Simulation summary

| compound | space group | theory | result |
|---|---|---|---|
| CdS | R3m | r2SCAN + SOC | spin-orbit-induced spin splitting in the valence band 0.00 meV; spin-splitting energy ΔE (CB) 0.00 meV |
| LiYMgCl6 | P-31c, No. 163 | r2SCAN + SOC | spin-orbit-induced spin splitting in the valence band 0.00 meV; coefficient α of the SOC-induced valence-band spin splitting 0.00 eV Å; spin-splitting energy ΔE (CB) 0.00 meV; CB spin-splitting coefficient α 0.00 eV Å |
| Zn2InGaO5 | P63/mmc, No. 194 | r2SCAN + SOC | spin-orbit-induced spin splitting in the valence band 0.00 meV; coefficient α of the SOC-induced valence-band spin splitting 0.00 eV Å; spin-splitting energy ΔE (CB) 0.00 meV; CB spin-splitting coefficient α 0.00 eV Å |
| C10H14Cl6N4Sn | P-1, No. 2 | r2SCAN + SOC | spin-orbit-induced spin splitting in the valence band 0.00 meV; coefficient α of the SOC-induced valence-band spin splitting 0.00 eV Å; spin-splitting energy ΔE (CB) 0.00 meV; CB spin-splitting coefficient α 0.00 eV Å |
| BaSiTe3 | P-1, No. 2 | r2SCAN + SOC | spin-orbit-induced spin splitting in the valence band 0.00 meV; coefficient α of the SOC-induced valence-band spin splitting 0.00 eV Å; spin-splitting energy ΔE (CB) 0.00 meV; CB spin-splitting coefficient α 0.00 eV Å |
| C9H18N2O2 | P-1, No. 2 | r2SCAN + SOC | spin-orbit-induced spin splitting in the valence band 0.00 meV; coefficient α of the SOC-induced valence-band spin splitting 0.00 eV Å; spin-splitting energy ΔE (CB) 0.00 meV; CB spin-splitting coefficient α 0.00 eV Å |
| NaSi2N3 | Cmc21, No. 36 | r2SCAN + SOC | spin-orbit-induced spin splitting in the valence band 0.00 meV; spin-splitting energy ΔE (CB) 0.00 meV |
| NaLaCr2O8 | I-4m2, No. 119 | r2SCAN + SOC | spin-orbit-induced spin splitting in the valence band 0.00 meV; spin-splitting energy ΔE (CB) 0.00 meV |
| AcSeS | P21/c | r2SCAN + SOC | spin-orbit-induced spin splitting in the valence band 0.00 meV; coefficient α of the SOC-induced valence-band spin splitting 0.00 eV Å; spin-splitting energy ΔE (CB) 0.00 meV; CB spin-splitting coefficient α 0.00 eV Å |
| C13H9ClFNO | Cc, No. 9 | r2SCAN + SOC | spin-orbit-induced spin splitting in the valence band 0.00 meV; spin-splitting energy ΔE (CB) 0.00 meV |
| filled skutterudite ThRu4P12 | - | r2SCAN + SOC | spin-orbit-induced spin splitting in the valence band 0.00 meV; coefficient α of the SOC-induced valence-band spin splitting 0.00 eV Å; spin-splitting energy ΔE (CB) 0.00 meV; CB spin-splitting coefficient α 0.00 eV Å |
| Ba3LaZnWReO12 | R3m | r2SCAN + SOC | spin-orbit-induced spin splitting in the valence band 0.00 meV; spin-splitting energy ΔE (CB) 4 meV; CB spin-splitting coefficient α 0.07 eV Å |
| Ac2SbH3 | C2/m, No. 12 | r2SCAN + SOC | spin-orbit-induced spin splitting in the valence band 0.00 meV; coefficient α of the SOC-induced valence-band spin splitting 0.00 eV Å; spin-splitting energy ΔE (CB) 0.00 meV; CB spin-splitting coefficient α 0.00 eV Å |
| K2SrCd2S4 | C2/m, No. 12 | r2SCAN + SOC | spin-orbit-induced spin splitting in the valence band 0.00 meV; coefficient α of the SOC-induced valence-band spin splitting 0.00 eV Å; spin-splitting energy ΔE (CB) 0.00 meV; CB spin-splitting coefficient α 0.00 eV Å |
| HgTcO4F | C2/m, No. 12 | r2SCAN + SOC | spin-orbit-induced spin splitting in the valence band 0.00 meV; coefficient α of the SOC-induced valence-band spin splitting 0.00 eV Å; spin-splitting energy ΔE (CB) 0.00 meV; CB spin-splitting coefficient α 0.00 eV Å |
| Cs4PoO5 | I4, No. 79 | r2SCAN + SOC | spin-orbit-induced spin splitting in the valence band 1 meV; spin-splitting energy ΔE (CB) 0.00 meV |
| Zr2Pt2AlBi | I-42d, No. 122 | r2SCAN + SOC | spin-orbit-induced spin splitting in the valence band 6 meV; coefficient α of the SOC-induced valence-band spin splitting 0.15 eV Å; spin-splitting energy ΔE (CB) 60 meV; CB spin-splitting coefficient α 0.52 eV Å |
| Bi2ScRhO6 | P21/c, No. 14 | r2SCAN + SOC | spin-orbit-induced spin splitting in the valence band 0.00 meV; coefficient α of the SOC-induced valence-band spin splitting 0.00 eV Å; spin-splitting energy ΔE (CB) 0.00 meV; CB spin-splitting coefficient α 0.00 eV Å |
| C6H12Cl4Hg2N4 | Fddd, No. 70 | r2SCAN + SOC | spin-orbit-induced spin splitting in the valence band 0.00 meV; coefficient α of the SOC-induced valence-band spin splitting 0.00 eV Å; spin-splitting energy ΔE (CB) 0.00 meV; CB spin-splitting coefficient α 0.00 eV Å |
| Na3PS3 | P213, No. 198 | r2SCAN + SOC | spin-orbit-induced spin splitting in the valence band 11 meV; coefficient α of the SOC-induced valence-band spin splitting 0.14 eV Å; spin-splitting energy ΔE (CB) 1 meV |
| Mg2ScNbN4 | P2/m, No. 10 | r2SCAN + SOC | spin-orbit-induced spin splitting in the valence band 0.00 meV; coefficient α of the SOC-induced valence-band spin splitting 0.00 eV Å; spin-splitting energy ΔE (CB) 0.00 meV; CB spin-splitting coefficient α 0.00 eV Å |
| LiSi2N3 | Cmc21, No. 36 | r2SCAN + SOC | spin-orbit-induced spin splitting in the valence band 1 meV; spin-splitting energy ΔE (CB) 0.00 meV |
| Tl4Mo5O17 | P-1, No. 2 | r2SCAN + SOC | spin-orbit-induced spin splitting in the valence band 0.00 meV; coefficient α of the SOC-induced valence-band spin splitting 0.00 eV Å; spin-splitting energy ΔE (CB) 0.00 meV; CB spin-splitting coefficient α 0.00 eV Å |
| LaAuS2 | Pbcm, No. 57 | r2SCAN + SOC | spin-orbit-induced spin splitting in the valence band 0.00 meV; coefficient α of the SOC-induced valence-band spin splitting 0.00 eV Å; spin-splitting energy ΔE (CB) 0.00 meV; CB spin-splitting coefficient α 0.00 eV Å |
| HfNBr | Pmmn | r2SCAN + SOC | spin-orbit-induced spin splitting in the valence band 0.00 meV; coefficient α of the SOC-induced valence-band spin splitting 0.00 eV Å; spin-splitting energy ΔE (CB) 0.00 meV; CB spin-splitting coefficient α 0.00 eV Å |
| silica | Cmce, No. 64 | r2SCAN + SOC | spin-orbit-induced spin splitting in the valence band 0.00 meV; coefficient α of the SOC-induced valence-band spin splitting 0.00 eV Å; spin-splitting energy ΔE (CB) 0.00 meV; CB spin-splitting coefficient α 0.00 eV Å |
| Cu3NbSeS3 | R3m, No. 160 | r2SCAN + SOC | spin-orbit-induced spin splitting in the valence band 0.00 meV; spin-splitting energy ΔE (CB) 0.00 meV; CB spin-splitting coefficient α 0.07 eV Å |
| Rb4HgBi2 | R-3m, No. 166 | r2SCAN + SOC | spin-orbit-induced spin splitting in the valence band 0.00 meV; coefficient α of the SOC-induced valence-band spin splitting 0.00 eV Å; spin-splitting energy ΔE (CB) 0.00 meV; CB spin-splitting coefficient α 0.00 eV Å |
| C10H18O10Sr | P-1, No. 2 | r2SCAN + SOC | spin-orbit-induced spin splitting in the valence band 0.00 meV; coefficient α of the SOC-induced valence-band spin splitting 0.00 eV Å; spin-splitting energy ΔE (CB) 0.00 meV; CB spin-splitting coefficient α 0.00 eV Å |
| BSe | Fmm2 | r2SCAN + SOC | spin-orbit-induced spin splitting in the valence band 0.00 meV; spin-splitting energy ΔE (CB) 0.00 meV |
| Li2TlBi3S6 | C2/m | r2SCAN + SOC | spin-orbit-induced spin splitting in the valence band 0.00 meV; coefficient α of the SOC-induced valence-band spin splitting 0.00 eV Å; spin-splitting energy ΔE (CB) 0.00 meV; CB spin-splitting coefficient α 0.00 eV Å |
| monoclinic GeP | C2/m | r2SCAN + SOC | spin-orbit-induced spin splitting in the valence band 0.00 meV; coefficient α of the SOC-induced valence-band spin splitting 0.00 eV Å; spin-splitting energy ΔE (CB) 0.00 meV; CB spin-splitting coefficient α 0.00 eV Å |